Relaxed structures from a DFT study of Mn on In's site at the In core of the perfect 60° dislocation in InP (F-43m)

They can include metastable forms and reference structures, such as a clean host or a free molecule. Learned potentials proposed many of the starting structures, and made any amorphous part.

The defect in the dipole's cell (In287MnP288, net moment 4 μB), relaxed in r2SCAN:
576
Lattice="19.6787 -20.5315 -0.9592 23.5939 20.5315 0.4259 0 0 16.707" pbc="T T T"
P 25.822 -0.462 -0.325
P 23.946 -3.844 -0.063
In 19.059 -2.973 -0.067
In 26.358 -2.99 -0.055
P 16.717 -3.877 0.04
P 21.717 -7.255 0.124
P 29.085 -7.202 0.135
In 24.123 -6.406 0.09
P 31.557 -3.602 0.082
P 21.5 -17.538 0.216
In 23.962 -16.662 0.207
P 24.131 -14.095 0.226
In 26.579 -13.264 0.23
P 26.639 -10.677 0.192
In 21.778 -9.816 0.201
In 29.074 -9.814 0.215
In 16.913 -6.414 0.209
In 31.511 -6.249 0.187
P 11.417 -0.626 0.24
In 16.778 -16.682 0.283
P 16.941 -14.127 0.343
In 19.338 -13.242 0.267
P 19.379 -10.685 0.264
In 14.631 -9.837 0.401
P 14.556 -7.309 0.412
In 34.153 -2.911 0.405
P 12.252 -10.696 0.538
In 12.06 -3.079 0.457
In 9.827 -6.613 0.645
P 42.101 -0.466 0.597
P 34.772 -0.393 0.732
In 37.342 0.461 0.659
P 7.412 -7.33 0.77
P 9.801 -4.125 0.805
P 37.96 2.967 0.791
In 5.35 -2.935 0.935
In 33.498 4.092 0.948
In 35.873 7.324 0.892
P 33.459 6.593 1.006
P 6.028 -0.448 1.144
In 1.288 0.463 1.112
P 31.143 3.206 1.063
In 31.02 10.686 1.111
In 8.564 0.383 1.166
P 9.208 2.896 1.195
In 28.672 7.346 1.182
P 28.624 9.871 1.211
In 11.793 3.602 1.277
P 11.773 6.249 1.254
P 26.322 6.419 1.302
In 14.188 7.203 1.318
P 14.208 9.819 1.254
P 21.487 9.81 1.341
In 16.643 10.67 1.323
In 23.885 10.69 1.308
P 23.949 13.246 1.347
P 16.721 13.256 1.328
In 26.343 14.149 1.3
P 16.862 2.953 1.441
In 26.469 3.875 1.353
P 19.119 6.387 1.379
In 21.522 7.249 1.367
In 19.167 14.092 1.368
P 19.388 16.656 1.438
P 26.537 16.698 1.398
In 21.846 17.542 1.442
P 14.926 -0.555 1.467
P 24.127 2.957 1.466
In 19.269 3.821 1.469
In 17.269 0.402 1.629
P 22.189 -0.46 1.722
P 29.535 -0.373 1.722
In 24.557 0.425 1.717
In 31.745 0.865 1.833
P 20.291 -3.848 2.041
In 22.674 -2.989 2.001
P 27.698 -3.791 2.067
In 15.503 -3.004 2.11
In 30.142 -2.893 2.122
P 25.382 -7.24 2.19
In 20.493 -6.399 2.206
In 27.806 -6.375 2.206
In 20.337 -16.663 2.308
P 20.517 -14.103 2.348
In 22.935 -13.233 2.314
P 22.992 -10.666 2.291
P 30.277 -10.73 2.316
In 25.415 -9.817 2.273
P 18.114 -7.274 2.297
P 32.729 -7.17 2.301
P 17.913 -17.575 2.355
In 15.8 -13.236 2.443
In 18.19 -9.822 2.356
P 15.807 -10.696 2.478
In 13.364 -6.474 2.514
In 35.197 -6.382 2.452
P 13.222 -3.954 2.524
P 35.37 -3.801 2.499
In 11.053 -9.903 2.645
In 37.885 -2.993 2.567
P 11.017 -7.396 2.716
P 38.488 -0.475 2.71
In 40.958 0.431 2.684
Mn 34.301 0.734 2.756
In 6.284 -6.441 2.876
In 8.771 -3.175 2.922
In 36.888 3.927 2.892
P 6.369 -3.907 3.004
P 34.507 3.084 3.021
P 37.003 6.452 2.972
In 32.267 7.377 3.113
P 2.426 -0.429 3.193
In 4.901 0.461 3.227
In 29.952 4.018 3.177
P 29.884 6.534 3.249
P 32.223 9.888 3.183
P 9.521 -0.733 3.286
P 5.469 2.99 3.252
In 7.983 3.792 3.279
P 8.101 6.378 3.282
In 10.567 7.18 3.33
In 13.004 10.738 3.328
In 27.448 10.724 3.309
In 13.557 0.256 3.43
P 13.139 2.839 3.387
P 27.672 3.003 3.443
P 15.453 6.366 3.422
In 25.12 7.276 3.394
P 17.861 9.808 3.417
P 25.071 9.827 3.388
In 20.281 10.664 3.43
P 27.481 13.262 3.375
In 22.777 14.11 3.443
In 15.556 3.778 3.497
In 22.907 3.838 3.539
P 22.741 6.393 3.458
In 17.875 7.231 3.458
P 20.36 13.23 3.452
P 23 16.667 3.521
In 25.421 17.586 3.497
P 20.526 2.965 3.575
In 28.178 0.501 3.737
P 18.554 -0.457 3.76
P 25.837 -0.458 3.819
In 20.929 0.422 3.771
P 23.947 -3.842 4.114
In 19.058 -2.974 4.109
In 26.36 -2.985 4.119
P 16.716 -3.878 4.216
P 21.719 -7.253 4.3
P 29.093 -7.194 4.311
In 24.125 -6.404 4.266
P 31.581 -3.58 4.266
P 21.502 -17.537 4.388
In 16.784 -16.68 4.449
In 23.963 -16.661 4.381
P 24.133 -14.093 4.401
In 26.58 -13.261 4.405
In 19.341 -13.241 4.442
P 19.38 -10.684 4.44
P 26.642 -10.673 4.367
In 21.78 -9.815 4.377
In 29.078 -9.808 4.391
In 16.911 -6.416 4.385
In 31.52 -6.23 4.366
P 11.417 -0.625 4.418
P 16.945 -14.126 4.519
In 14.626 -9.842 4.578
P 14.554 -7.313 4.588
In 12.06 -3.079 4.634
In 34.193 -2.833 4.57
P 12.246 -10.703 4.718
In 9.826 -6.612 4.822
P 42.105 -0.465 4.756
P 34.84 -0.32 4.802
In 37.362 0.447 4.8
P 7.411 -7.329 4.947
P 37.975 2.957 4.949
P 9.801 -4.125 4.982
In 5.35 -2.934 5.111
In 33.462 4.063 5.122
In 35.857 7.314 5.076
P 33.445 6.57 5.185
P 6.028 -0.448 5.32
In 8.565 0.383 5.343
In 1.291 0.464 5.282
P 31.113 3.164 5.259
In 28.67 7.347 5.344
In 31.019 10.687 5.286
P 9.209 2.896 5.371
P 11.773 6.25 5.431
P 14.209 9.821 5.432
P 28.623 9.872 5.383
In 11.794 3.602 5.454
In 26.464 3.87 5.524
P 26.321 6.416 5.476
In 14.189 7.204 5.495
In 21.523 7.248 5.543
P 21.487 9.81 5.517
In 16.644 10.672 5.499
In 23.885 10.69 5.483
P 23.949 13.247 5.524
P 16.722 13.257 5.5
In 19.168 14.094 5.542
In 26.343 14.15 5.476
P 14.925 -0.555 5.643
P 16.862 2.953 5.617
P 24.122 2.956 5.637
In 19.269 3.821 5.644
P 19.119 6.387 5.555
P 19.388 16.658 5.609
P 26.537 16.699 5.574
In 21.846 17.543 5.616
In 17.268 0.402 5.805
P 22.19 -0.461 5.889
P 29.35 -0.424 5.895
In 24.561 0.424 5.865
P 20.29 -3.847 6.217
P 27.687 -3.807 6.244
In 22.673 -2.989 6.176
In 15.503 -3.004 6.287
In 30.129 -2.903 6.29
In 31.436 0.862 6.284
In 25.413 -9.821 6.449
P 25.377 -7.246 6.367
In 20.493 -6.398 6.382
In 27.8 -6.385 6.383
P 17.92 -17.571 6.525
In 20.342 -16.662 6.481
P 20.519 -14.103 6.524
In 22.937 -13.234 6.49
P 22.991 -10.668 6.467
P 30.278 -10.728 6.492
In 18.193 -9.819 6.532
P 18.115 -7.272 6.473
P 32.731 -7.167 6.478
In 15.807 -13.228 6.619
In 35.198 -6.378 6.621
P 15.811 -10.691 6.655
In 13.364 -6.474 6.691
P 13.222 -3.954 6.7
P 35.379 -3.796 6.66
In 37.893 -2.988 6.742
In 11.051 -9.902 6.822
In 40.98 0.434 6.848
P 11.016 -7.396 6.893
P 38.52 -0.475 6.857
In 34.074 0.697 7.038
In 6.284 -6.439 7.053
In 8.77 -3.174 7.099
In 36.955 3.93 7.059
P 37.015 6.456 7.147
P 6.368 -3.905 7.181
P 34.564 3.178 7.199
In 29.921 4.051 7.338
In 32.261 7.378 7.286
P 2.425 -0.428 7.367
In 4.9 0.461 7.402
P 5.469 2.991 7.427
P 29.871 6.558 7.426
P 32.221 9.889 7.359
P 9.52 -0.732 7.465
In 7.983 3.793 7.454
P 8.101 6.379 7.458
In 10.568 7.182 7.506
In 13.005 10.74 7.505
In 27.447 10.725 7.483
In 13.558 0.256 7.607
P 13.139 2.839 7.565
P 27.654 3.005 7.624
P 15.454 6.365 7.599
P 22.741 6.392 7.633
In 17.877 7.231 7.635
In 25.12 7.277 7.567
P 17.862 9.808 7.592
P 25.07 9.827 7.565
In 20.282 10.665 7.607
P 20.36 13.232 7.628
P 27.48 13.263 7.551
In 22.777 14.112 7.62
In 15.557 3.778 7.675
In 22.905 3.836 7.714
P 22.999 16.669 7.697
In 25.421 17.587 7.673
P 20.525 2.964 7.751
P 18.555 -0.457 7.934
In 20.93 0.421 7.942
In 28.081 0.491 7.931
P 25.765 -0.477 8.005
P 23.939 -3.85 8.29
In 19.057 -2.975 8.285
In 26.35 -2.995 8.294
In 24.121 -6.411 8.443
P 16.715 -3.878 8.393
P 31.578 -3.576 8.443
P 26.642 -10.674 8.544
P 21.715 -7.257 8.477
P 29.092 -7.196 8.489
In 31.519 -6.232 8.542
P 21.505 -17.536 8.564
In 16.808 -16.679 8.629
In 23.965 -16.661 8.557
P 24.134 -14.093 8.578
In 26.581 -13.261 8.582
In 19.345 -13.24 8.619
P 19.38 -10.684 8.617
In 21.78 -9.817 8.554
In 29.078 -9.81 8.568
In 16.911 -6.416 8.561
P 11.417 -0.626 8.595
P 16.95 -14.125 8.695
In 14.626 -9.842 8.755
P 14.554 -7.313 8.765
In 12.06 -3.079 8.811
In 34.203 -2.899 8.754
P 12.247 -10.705 8.893
P 42.112 -0.462 8.932
In 9.826 -6.612 8.999
In 37.476 0.436 8.981
P 7.411 -7.328 9.123
P 35.015 -0.429 9.064
P 38.004 2.957 9.131
P 9.802 -4.125 9.159
In 35.861 7.311 9.249
In 5.348 -2.933 9.288
In 33.448 4.077 9.304
P 31.09 3.196 9.421
P 33.443 6.581 9.362
P 6.022 -0.446 9.499
In 8.559 0.384 9.52
In 1.296 0.465 9.458
P 9.206 2.897 9.549
In 28.66 7.358 9.525
In 31.018 10.689 9.462
In 11.793 3.602 9.63
P 11.773 6.25 9.607
P 14.209 9.82 9.607
P 28.62 9.88 9.561
In 26.451 3.875 9.704
P 19.121 6.386 9.733
P 26.315 6.42 9.655
In 14.189 7.204 9.671
In 21.525 7.248 9.721
P 21.487 9.811 9.695
In 16.644 10.672 9.673
In 23.886 10.69 9.661
P 23.948 13.248 9.701
P 16.722 13.258 9.672
In 19.168 14.095 9.718
In 26.342 14.151 9.653
P 14.929 -0.554 9.82
P 16.864 2.953 9.794
P 24.112 2.956 9.818
In 19.273 3.82 9.823
P 19.39 16.659 9.785
P 26.534 16.701 9.752
In 21.849 17.547 9.793
In 17.274 0.402 9.982
P 22.167 -0.467 10.073
P 29.324 -0.425 10.059
In 24.529 0.423 10.059
In 31.424 0.862 10.344
P 20.286 -3.851 10.394
P 27.683 -3.809 10.419
In 22.668 -2.993 10.353
P 25.376 -7.248 10.543
In 15.504 -3.003 10.464
In 30.122 -2.9 10.465
P 22.992 -10.668 10.644
In 25.414 -9.822 10.626
In 20.491 -6.401 10.559
In 27.799 -6.387 10.559
P 17.934 -17.571 10.708
In 20.352 -16.66 10.662
P 20.522 -14.102 10.702
In 22.939 -13.234 10.668
P 30.277 -10.731 10.669
In 18.191 -9.821 10.709
P 18.112 -7.275 10.65
P 32.73 -7.171 10.654
In 15.807 -13.232 10.793
P 15.809 -10.694 10.831
In 35.201 -6.397 10.803
In 13.364 -6.473 10.867
P 13.223 -3.953 10.877
P 35.386 -3.818 10.853
In 37.902 -2.998 10.923
In 11.052 -9.902 10.997
In 41.009 0.433 11.039
P 11.017 -7.396 11.069
P 38.563 -0.491 11.062
In 6.284 -6.439 11.23
In 34.041 0.681 11.171
In 36.95 3.924 11.228
In 8.771 -3.173 11.275
P 37.014 6.45 11.321
P 6.369 -3.905 11.357
P 34.559 3.161 11.363
In 29.91 4.062 11.514
In 32.26 7.384 11.463
P 32.221 9.894 11.536
P 9.52 -0.731 11.64
P 2.415 -0.425 11.552
In 4.893 0.462 11.583
P 5.465 2.991 11.606
In 7.98 3.792 11.632
P 8.1 6.378 11.635
P 29.868 6.567 11.602
P 13.139 2.839 11.741
In 10.567 7.179 11.683
P 25.07 9.827 11.743
In 13.004 10.736 11.681
In 27.447 10.726 11.665
P 27.48 13.264 11.729
In 13.559 0.256 11.783
P 27.649 3.008 11.8
P 15.454 6.365 11.775
P 22.742 6.392 11.814
In 17.877 7.232 11.811
In 25.12 7.277 11.75
P 17.862 9.809 11.768
In 20.282 10.667 11.784
P 20.358 13.235 11.807
In 22.775 14.115 11.798
P 20.527 2.964 11.933
In 15.558 3.778 11.851
In 22.907 3.837 11.899
P 22.995 16.673 11.877
In 25.418 17.589 11.852
P 18.556 -0.457 12.117
In 20.931 0.422 12.133
In 28.077 0.495 12.106
P 25.763 -0.477 12.183
P 23.937 -3.851 12.467
In 19.058 -2.975 12.463
In 26.347 -2.995 12.471
In 24.119 -6.412 12.62
P 16.716 -3.878 12.571
P 31.573 -3.581 12.615
P 21.501 -17.536 12.75
In 23.962 -16.662 12.739
P 26.641 -10.676 12.722
In 21.779 -9.818 12.731
In 29.077 -9.813 12.745
P 21.714 -7.258 12.654
P 29.09 -7.199 12.665
In 16.912 -6.416 12.739
In 31.517 -6.238 12.718
In 16.807 -16.679 12.804
P 24.132 -14.094 12.757
In 26.58 -13.263 12.76
In 19.345 -13.241 12.795
P 19.38 -10.685 12.793
P 11.418 -0.625 12.77
P 16.95 -14.125 12.871
In 14.627 -9.842 12.931
P 14.554 -7.313 12.942
In 34.194 -2.908 12.933
In 12.06 -3.078 12.987
P 12.248 -10.705 13.069
P 42.098 -0.46 13.141
In 37.463 0.438 13.149
In 9.827 -6.611 13.175
P 34.999 -0.43 13.206
P 7.411 -7.327 13.3
P 9.802 -4.124 13.335
P 38.003 2.956 13.302
In 35.862 7.311 13.423
In 5.349 -2.934 13.465
In 33.453 4.075 13.469
P 33.445 6.579 13.533
P 31.091 3.202 13.582
In 31.019 10.69 13.641
P 6.024 -0.447 13.674
In 8.561 0.383 13.696
In 1.287 0.465 13.65
P 9.207 2.896 13.725
In 28.666 7.354 13.71
P 28.622 9.878 13.741
In 11.793 3.601 13.807
P 11.772 6.249 13.784
P 26.32 6.418 13.836
In 14.188 7.202 13.847
P 14.209 9.818 13.783
In 23.885 10.691 13.838
In 26.343 14.15 13.831
In 26.465 3.872 13.892
P 19.119 6.388 13.91
In 21.523 7.249 13.898
P 21.487 9.811 13.871
In 16.644 10.667 13.853
P 23.948 13.249 13.877
P 16.723 13.253 13.856
In 19.167 14.094 13.901
P 26.536 16.7 13.928
P 14.927 -0.555 13.998
P 16.863 2.953 13.972
P 24.124 2.956 14.002
In 19.27 3.822 14.001
P 19.385 16.66 13.976
In 21.844 17.547 13.976
P 29.318 -0.435 14.229
In 17.27 0.402 14.161
P 22.19 -0.46 14.259
In 24.56 0.426 14.254
In 22.672 -2.989 14.531
In 31.412 0.859 14.475
P 20.29 -3.848 14.572
P 27.679 -3.813 14.594
In 15.504 -3.003 14.641
In 30.119 -2.91 14.639
P 25.374 -7.249 14.72
In 20.493 -6.399 14.737
In 27.796 -6.39 14.735
In 20.337 -16.663 14.844
In 22.934 -13.236 14.845
P 22.989 -10.67 14.821
P 30.276 -10.732 14.847
In 25.411 -9.824 14.803
P 18.114 -7.273 14.827
P 32.728 -7.176 14.829
P 17.911 -17.572 14.894
P 20.516 -14.104 14.88
In 18.193 -9.82 14.886
In 15.807 -13.231 14.969
P 15.81 -10.692 15.007
In 13.365 -6.473 15.044
In 35.197 -6.395 14.983
P 35.371 -3.814 15.039
P 13.222 -3.953 15.054
In 37.883 -2.992 15.108
In 11.053 -9.901 15.173
P 11.017 -7.395 15.245
In 40.956 0.435 15.236
P 38.478 -0.471 15.277
In 34.027 0.688 15.298
In 6.284 -6.44 15.407
In 36.951 3.925 15.399
P 6.369 -3.906 15.534
In 8.771 -3.174 15.452
P 34.56 3.161 15.531
P 37.015 6.452 15.495
In 32.267 7.381 15.64
P 2.424 -0.429 15.73
In 29.939 4.048 15.696
P 32.223 9.892 15.712
P 9.52 -0.732 15.816
In 4.899 0.461 15.76
P 5.468 2.99 15.784
In 7.982 3.792 15.809
P 8.1 6.377 15.813
P 29.88 6.556 15.784
In 27.448 10.724 15.843
P 13.138 2.838 15.918
In 10.567 7.179 15.86
In 25.12 7.278 15.927
P 17.861 9.808 15.948
P 25.07 9.828 15.919
In 13.004 10.733 15.857
P 27.481 13.262 15.906
In 13.557 0.256 15.96
P 27.675 2.999 15.984
In 15.556 3.778 16.028
P 15.453 6.365 15.953
P 22.742 6.393 15.989
In 17.876 7.231 15.989
In 20.282 10.664 15.96
P 20.36 13.231 15.984
In 22.777 14.111 15.974
In 25.421 17.587 16.029
P 20.527 2.966 16.108
In 22.908 3.838 16.076
P 22.999 16.668 16.053
P 18.556 -0.456 16.292
In 20.931 0.424 16.307
In 28.157 0.493 16.327
